[optPBE-vdW] ordered In₀.₂₅Al₀.₇₅As₀.₇₅Sb₀.₂₅ in R3m: calculated max. energy gap near EF = 0.257 eV, calculated electronic gap between occupied and empty levels = 0.257 eV
[vdW-DF3-opt1] Mo₃TaSe₈ in Pm (remark: doubtful: the average over energy may be far from the value at the Fermi level itself, and can even change the other way): near-Fermi-level density of states (DOS, window half-width ≈ 0.4 eV) = 0.343 states/eV per atom